First-principles data

At the r2SCAN meta-GGA level, a thin film exposing the (100) face of Ti₂ZnAl₃ (ca. 8 Å thick, in the ordered crystal's own setting, outermost Al sites occupied by Sn) shows a density of states N(E) averaged over approximately EF ± 0.2 eV of 0.548 states/eV per atom. At the AM05 level, a (101) slab of Co₂Pt₃Cu (#123) (film thickness 10.4 Å) shows a density of states N(E) averaged over approximately EF ± 0.2 eV of 1.032 states/eV per atom, a degree of spin polarisation around EF of -57.55 % and a largest atomic spin magnetic moment of 2.029 μ_B. According to SCAN+rVV10, HfZrAuAg (#99) has a density of states N(E) averaged over approximately EF ± 0.2 eV of 0.501 states/eV per atom and a mean Fermi speed of 4.740 10⁵ m/s. According to DFT (PBEsol), a (11-20) slab of Ti₄InSbN₂ (#187) (film thickness 7.9 Å) has a density of states N(E) averaged over approximately EF ± 0.2 eV of 0.659 states/eV per atom. At the rev-vdW-DF2 level, ScPtSn (#186) shows a density of states N(E) averaged over approximately EF ± 0.2 eV of 0.726 states/eV per atom. At the r2SCAN+D3(BJ)-ATM level, WAg (#67) shows a density of states N(E) averaged over approximately EF ± 0.2 eV of 0.458 states/eV per atom and a mean Fermi speed of 5.929 10⁵ m/s. According to optB86b-vdW, a (100) slab of YGe (#62) (film thickness 3.9 Å) has a density of states N(E) averaged over approximately EF ± 0.2 eV of 1.154 states/eV per atom. At the HSE06 hybrid DFT level, a (100) slab of Au₃InSb₂ (#139) (film thickness 5.9 Å) (remark: doubtful) shows a density of states N(E) averaged over approximately EF ± 0.2 eV of 0.406 states/eV per atom. At the HSE06 hybrid DFT level, a (10-11) film of Mo2O3 (about 10 Å thick, with S for the outermost O) shows a density of states N(E) averaged over approximately EF ± 0.2 eV of 0.199 states/eV per atom. At the DFT (PBEsol) level, CoNi2Zn (P4/mmm) shows a density of states N(E) averaged over approximately EF ± 0.2 eV of 0.878 states/eV per atom, a mean Fermi speed of 3.008 10⁵ m/s, a degree of spin polarisation around EF of -57.38 % and a largest atomic spin magnetic moment of 1.682 μ_B. According to vdW-DF3-opt1, a (100) slab of BaCuAlSi₂ (#119) (film thickness 6.5 Å) (remark: doubtful: the average over energy may be far from the value at the Fermi level itself, and can even change the other way) has a density of states N(E) averaged over approximately EF ± 0.2 eV of 0.420 states/eV per atom. At the HSE06 hybrid DFT level, a (10-10) slab of In₂GaAs₂Sb (#164) (film thickness 10.2 Å) (remark: doubtful) shows a density of states N(E) averaged over approximately EF ± 0.2 eV of 0.266 states/eV per atom. According to r2SCAN+SOC, a (110) slab of Ba₄CaAg (#123) (film thickness 5.8 Å) has a density of states N(E) averaged over approximately EF ± 0.2 eV of 1.352 states/eV per atom. At the r2SCAN meta-GGA level, the (100) surface of UFe2Si2 (I4/mmm) (7.8 Å film) (remark: doubtful) shows a density of states N(E) averaged over approximately EF ± 0.2 eV of 0.757 states/eV per atom, a degree of spin polarisation around EF of -44.04 % and a largest atomic spin magnetic moment of 2.847 μ_B. At the HISS level, Sc₄Zr (#87) shows a density of states N(E) averaged over approximately EF ± 0.2 eV of 0.909 states/eV per atom. At the HSE06 hybrid DFT level, a (110) slab of K₂NaZnF₆ (#225) (film thickness 8.8 Å) shows a density of states N(E) averaged over approximately EF ± 0.2 eV of 0.560 states/eV per atom.